DFT results

Q: What does PBEsol give for Ga4BPAs4 (space group Imm2) (-1% biaxial strain in the (100) plane)?
A: The volume is 19.9 Å³/atom.

Q: What does PET-MAD-S 1.6 (machine-learned potential) give for tetragonal Nb5Ge3 (P = 15 GPa)?
A: The volume is 15.6 Å³/atom.

Q: What does HLE17 give for TiVSn2S8 (space group P-3m1) (-3.6% biaxial strain in the (0001) plane, other dimensions held)?
A: The calculated band gap is 0.00 eV.

Q: What does SevenNet-0 (machine-learned potential) give for Cu2HPS4 (space group P1)?
A: The volume is 17.1 Å³/atom.

Q: What does r2SCAN give for Zn2Hg4Se5Te (space group P3m1)?
A: The volume is 28.3 Å³/atom.

Q: What does HSE06 give for Pt6CrNb (space group P-6m2)?
A: The density of states within about 0.2 eV of the Fermi level is 0.472 states/eV per atom, the spin polarisation near the Fermi level is 29.65 % and the largest spin moment on one atom is 3.485 μB.

Q: What does r2SCAN give for SnTa4C2Se (space group P-6m2)?
A: The lattice constant a is 3.344 Å, the lattice constant c is 12.64 Å, the density is 12.83 g/cm³ and the mean distance to the nearest neighbour is 2.364 Å.

Q: What does r2SCAN give for SnGeSi4N8 (space group Pm) (uniaxially strained by +0.5% along [100])?
A: The lattice constant a is 7.862 Å, the lattice constant b is 3.013 Å, the lattice constant c is 7.907 Å, the density is 4.233 g/cm³, the mean distance to the nearest neighbour is 1.759 Å and the shortest distance from Sn to its first shell of neighbours is 1.940 Å.

Task: estimate the MACE-MPA-0 (machine-learned potential) result for SnAuAg2 (space group P4/mmm).
Answer: elastic constant C44 9.66 GPa, Poisson's ratio (Hill average) 0.425, longitudinal speed of sound in a polycrystal 2.812 km/s, transverse speed of sound in a polycrystal 1.016 km/s and elastic Debye temperature 127.4 K

Q: What does r2SCAN-L give for Pt2TiSe3Te3 (space group P31m) (+1.2% (0001) biaxial strain)?
A: The density of states within about 0.2 eV of the Fermi level is 0.129 states/eV per atom.

Q: What does LDA give for Fe2Pd3Au (space group P4/mmm) (no spin)?
A: The calculated band gap is 0.00 eV.

Q: What does r2SCAN+rVV10 give for FeOCl (space group P2/c) (at the lattice parameters of FeOBr)?
A: The net magnetic moment is 0.00 μB/atom.

Task: estimate the r2SCAN+D3(BJ) result for Re2Mo2SSe7 (space group Cm) (uniaxially strained by -1.6% along [001]).
Answer: lattice constant a 26.62 Å, lattice constant b 3.233 Å, lattice constant c 5.685 Å, density 7.982 g/cm³, mean distance to the nearest neighbour 2.479 Å and shortest distance from S to its first shell of neighbours 2.344 Å

Task: estimate the r2SCAN+D3(BJ) result for ZnPbTe2 (space group R3m) (-2% (0001) biaxial strain).
Answer: lowest optical phonon at the zone centre (negative if imaginary) 24.10 cm⁻¹

Q: What does PET-OMat-S (machine-learned potential) give for Sc4Pt3In (space group R-3m)?
A: The formation energy is -1.01 eV/atom.

Q: What does r2SCAN give for Be2Hg6S5Se3 (space group P3m1)?
A: The density is 6.937 g/cm³, the mean distance to the nearest neighbour is 2.401 Å, the lattice constant a is 4.048 Å, the lattice constant c is 27.30 Å and the mean distance from the Be site to its 4 nearest neighbours is 2.320 Å.